Calculated properties

Ta₃BC₂ (Cmcm) by revTPSS -> energy of formation -0.77 eV/atom